compound  symmetry  theory  result
Sr2SnF8  Cm  r2SCAN  mean net atomic charge of Sr from Bader analysis 1.75 e; mean net atomic charge of Sn from Bader analysis 2.85 e; mean net atomic charge of F from Bader analysis -0.79 e
Ag₇Zn₃  C2/m, no. 12  r2SCAN  mean net atomic charge of Ag from Bader analysis -0.13 e; mean net atomic charge of Zn from Bader analysis 0.31 e
Sc₃ZnAl₂  P4/mmm, no. 123  r2SCAN  mean net atomic charge of Sc from Bader analysis 1.34 e; mean net atomic charge of Zn from Bader analysis -1.34 e; mean net atomic charge of Al from Bader analysis -1.34 e
Ag₃CuF₈  C222, no. 21  r²SCAN+U  mean net atomic charge of Ag from Bader analysis 1.27 e; mean net atomic charge of Cu from Bader analysis 1.41 e; mean net atomic charge of F from Bader analysis -0.65 e
InSb₃S₆  Cmc2₁, no. 36  r²SCAN+rVV10  mean net atomic charge of In from Bader analysis 1.34 e; mean net atomic charge of Sb from Bader analysis 1.31 e; mean net atomic charge of S from Bader analysis -0.88 e
Cs₂CrCl₄F₂  C2/m, no. 12  r²SCAN+U+rVV10  mean net atomic charge of Cs from Bader analysis 0.89 e; mean net atomic charge of Cr from Bader analysis 2.00 e; mean net atomic charge of Cl from Bader analysis -0.61 e; mean net atomic charge of F from Bader analysis -0.66 e
Tc₂O₃Cl₄  C2/m, no. 12  r²SCAN+rVV10  mean net atomic charge of Tc from Bader analysis 2.15 e; mean net atomic charge of O from Bader analysis -0.88 e; mean net atomic charge of Cl from Bader analysis -0.42 e
La₂Au₂Al  C2/m, no. 12  r2SCAN  mean net atomic charge of La from Bader analysis 1.42 e; mean net atomic charge of Au from Bader analysis -1.95 e; mean net atomic charge of Al from Bader analysis 1.07 e
La₄Pd₃Si  Pmm2, no. 25  r2SCAN  mean net atomic charge of La from Bader analysis 1.37 e; mean net atomic charge of Pd from Bader analysis -1.37 e; mean net atomic charge of Si from Bader analysis -1.39 e
Pr₄B₄O₁₁F₂  C2/c, no. 15  r2SCAN  mean net atomic charge of Pr from Bader analysis 2.32 e; mean net atomic charge of B from Bader analysis 2.42 e; mean net atomic charge of O from Bader analysis -1.57 e; mean net atomic charge of F from Bader analysis -0.84 e
alpha-ThSi2-type lanthanum digermanide  -  r2SCAN  mean net atomic charge of La from Bader analysis 1.49 e; mean net atomic charge of Ge from Bader analysis -0.74 e
Li₃TlIn₂O₆  C2/m, no. 12  r2SCAN  mean net atomic charge of Li from Bader analysis 0.91 e; mean net atomic charge of Tl from Bader analysis 1.51 e; mean net atomic charge of In from Bader analysis 1.88 e; mean net atomic charge of O from Bader analysis -1.33 e
CaUO₂(SeO₃)₂  P-1, no. 2  r2SCAN  mean net atomic charge of Ca from Bader analysis 1.67 e; mean net atomic charge of U from Bader analysis 3.08 e; mean net atomic charge of Se from Bader analysis 2.09 e; mean net atomic charge of O from Bader analysis -1.12 e
ScMg₄In₅  P4/mmm, no. 123  r2SCAN  mean net atomic charge of Sc from Bader analysis 1.23 e; mean net atomic charge of Mg from Bader analysis 1.44 e; mean net atomic charge of In from Bader analysis -1.40 e
Y3GaOS  P21/m  r2SCAN  mean net atomic charge of Y from Bader analysis 1.77 e; mean net atomic charge of Ga from Bader analysis -2.25 e; mean net atomic charge of O from Bader analysis -1.46 e; mean net atomic charge of S from Bader analysis -1.60 e
ScGa  Pm-3m, no. 221  r2SCAN  mean net atomic charge of Sc from Bader analysis 1.36 e; mean net atomic charge of Ga from Bader analysis -1.36 e
Ca₂Zn₃Ga  Fmmm, no. 69  r2SCAN  mean net atomic charge of Ca from Bader analysis 1.37 e; mean net atomic charge of Zn from Bader analysis -0.62 e; mean net atomic charge of Ga from Bader analysis -0.88 e
Ta₂Al₅Ge₅  Cmcm, no. 63  r2SCAN  mean net atomic charge of Ta from Bader analysis 0.44 e; mean net atomic charge of Al from Bader analysis 1.29 e; mean net atomic charge of Ge from Bader analysis -1.47 e
C₈N₄S₃  P2₁/c, no. 14  r²SCAN+rVV10  mean net atomic charge of C from Bader analysis 0.42 e; mean net atomic charge of N from Bader analysis -1.24 e; mean net atomic charge of S from Bader analysis 0.54 e
FrY(BH4)4  I41/a  r2SCAN  mean net atomic charge of Fr from Bader analysis 0.92 e; mean net atomic charge of Y from Bader analysis 2.10 e; mean net atomic charge of B from Bader analysis 1.77 e; mean net atomic charge of H from Bader analysis -0.63 e
ordered Zr₁.₅Ti₀.₅Cu  P4/mmm, no. 123  r2SCAN  mean net atomic charge of Zr from Bader analysis 0.73 e; mean net atomic charge of Ti from Bader analysis 0.28 e; mean net atomic charge of Cu from Bader analysis -1.23 e
LaCuZnGe₂  I-4m2, no. 119  r2SCAN  mean net atomic charge of La from Bader analysis 1.50 e; mean net atomic charge of Cu from Bader analysis -0.17 e; mean net atomic charge of Zn from Bader analysis 0.12 e; mean net atomic charge of Ge from Bader analysis -0.73 e
NaCr2PaO8  I-4m2  r2SCAN  mean net atomic charge of Na from Bader analysis 0.90 e; mean net atomic charge of Cr from Bader analysis 2.11 e; mean net atomic charge of Pa from Bader analysis 3.02 e; mean net atomic charge of O from Bader analysis -1.02 e
ZrMn₄As₂  P4₂/mnm, no. 136  r2SCAN  mean net atomic charge of Zr from Bader analysis 1.50 e; mean net atomic charge of Mn from Bader analysis 0.30 e; mean net atomic charge of As from Bader analysis -1.36 e
Ag₄Al₃  C2/m, no. 12  r2SCAN  mean net atomic charge of Ag from Bader analysis -0.62 e; mean net atomic charge of Al from Bader analysis 0.82 e
Ce₃Nd₅N₈  R-3m, no. 166  r2SCAN  mean net atomic charge of Ce from Bader analysis 1.85 e; mean net atomic charge of Nd from Bader analysis 1.78 e; mean net atomic charge of N from Bader analysis -1.80 e
C₁₂H₁₄N₈S₂  C2/c, no. 15  r²SCAN+rVV10  mean net atomic charge of C from Bader analysis 0.16 e; mean net atomic charge of H from Bader analysis 0.08 e; mean net atomic charge of N from Bader analysis -0.44 e; mean net atomic charge of S from Bader analysis 0.24 e
Mn3Cr3Sb2O16  Cm  r²SCAN+U  mean net atomic charge of Mn from Bader analysis 2.00 e; mean net atomic charge of Cr from Bader analysis 1.95 e; mean net atomic charge of Sb from Bader analysis 3.05 e; mean net atomic charge of O from Bader analysis -1.12 e
Tl₄HgU₃O₁₂  Im-3m, no. 229  r2SCAN  mean net atomic charge of Tl from Bader analysis 0.79 e; mean net atomic charge of Hg from Bader analysis 1.17 e; mean net atomic charge of U from Bader analysis 2.98 e; mean net atomic charge of O from Bader analysis -1.11 e
triclinic nickel metavanadate  -  r²SCAN+U  mean net atomic charge of Ni from Bader analysis 1.44 e; mean net atomic charge of V from Bader analysis 2.33 e; mean net atomic charge of O from Bader analysis -1.02 e
Y₂PtAg  Fm-3m, no. 225  r2SCAN  mean net atomic charge of Y from Bader analysis 1.69 e; mean net atomic charge of Pt from Bader analysis -2.19 e; mean net atomic charge of Ag from Bader analysis -1.18 e
ScHf₃Al₈  P3m1, no. 156  r2SCAN  mean net atomic charge of Sc from Bader analysis 1.38 e; mean net atomic charge of Hf from Bader analysis 0.88 e; mean net atomic charge of Al from Bader analysis -0.50 e